First-principles data

Formula; Symmetry; Functional; Remark; Result
GdCrBr6; C2; r2SCAN+U+rVV10; -; Weiss constant θ -0.79 K
orthorhombic Ce₂O(PO₄)₂; Cmce, No. 64; r2SCAN with spin–orbit coupling; -; "hole-band spin splitting 0.00 meV; VB spin-splitting coefficient α 0.00 eV Å; spin-orbit-induced spin splitting in the conduction band 0.00 meV; CB spin-splitting coefficient α 0.00 eV Å"
tetragonal BaScZn₂; P4/mmm, No. 123; r²SCAN; -; mean atomic volume 24.6 Å^3/atom
orthorhombic LaY₂RhAl₃Si₂; Amm2, No. 38; r²SCAN; -; "reflectivity for light of wavelength 450 nm 51 %; reflectivity for light of wavelength 550 nm 51 %; reflectivity for light of wavelength 633 nm 51 %; reflectivity for light of wavelength 650 nm 51 %"
LaY2Co4Ga2; C2/m; r²SCAN; metallic, and in good metals electrons carry most of the heat; "Pugh's ratio B/G 2.58; longitudinal sound velocity 4.36 km s⁻¹; vt 2.20 km s⁻¹; average elastic wave velocity vm 2.47 km s⁻¹; ΘD 277 K; amorphous limit of the lattice thermal conductivity 0.69 W/(m·K)"
tetragonal HfTaGa₆; P4/mmm, No. 123; r²SCAN; -; bulk resistivity times mean free path along the axis where the product is largest 35.4 ×10⁻¹⁶ Ω m²
cubic Ca₆Sn₂NSe; Fm-3m, No. 225; r2SCAN+rVV10; -; "ħω_p 2.57 eV; rms Fermi velocity ⟨v_F²⟩^(1/2) 3.32 ×10⁵ m/s; ρ0λ product 29.9 ×10⁻¹⁶ Ω m²"
orthorhombic TiNbAuAl; Pmmm, No. 47; r²SCAN; -; "real permittivity ε′ at 633 nm -1.5; ε2 at 633 nm 16"
SrCa3Cu; Pm-3m; r²SCAN; -; mean atomic volume 38.8 Å^3/atom
tetragonal Ti₃VPt₁₂; P4/mmm, No. 123; r²SCAN; -; "bulk resistivity times mean free path along the axis where the product is largest 34.4 ×10⁻¹⁶ Ω m²; spin polarization P of the electric current 1 %"
monoclinic Ag₄Zn₅Al₂; P2/m, No. 10; r²SCAN; -; "Fermi-level DOS projected onto Ag 4d orbitals (per eV per Ag atom) 0.042; Fermi-level DOS projected onto Zn 3d orbitals (per eV per Zn atom) 0.005; Fermi-level DOS projected onto Al 3p orbitals (per eV per Al atom) 0.28"
monoclinic C₄H₁₄Ga₂N₂Se₅; C2/c, No. 15; r2SCAN+rVV10; -; "mean Bader effective charge QB of N -1.14 e; mean Bader effective charge QB of H 0.22 e; mean Bader effective charge QB of Ga 1.07 e; mean Bader effective charge QB of C 0.15 e; mean Bader effective charge QB of Se -0.71 e"
K3IO5; P4/nmm; r2SCAN with spin–orbit coupling; -; "hole-band spin splitting 0.00 meV; VB spin-splitting coefficient α 0.00 eV Å; spin-orbit-induced spin splitting in the conduction band 0.00 meV; CB spin-splitting coefficient α 0.00 eV Å"
V3Ni4Si4; Immm; r²SCAN; -; "Vzz(Ni) 2.42 ×10²¹ V/m²; EFG asymmetry parameter η at the Ni site 0.65; modulus of the nickel nuclear quadrupole coupling e²Qq/h 9.50 MHz; highest-frequency Ni NQR line 5.07 MHz"
tetragonal La₃RhSe₂; I4/mmm, No. 139; r2SCAN+rVV10; -; "shortest La–Rh bond length 2.74 Å; shortest La–Se bond length 3.06 Å"
orthorhombic CrSn₂; Fddd, No. 70; r²SCAN; -; shortest Cr–Sn bond length 2.82 Å